First-principles data

trigonal AgNaGeF6 [P-31c] was studied in r²SCAN shifted to the HSE06 gap, where its ordinary refractive index at 589 nm equals 1.46 and its refractive index at 589 nm for light polarized along c equals 1.45.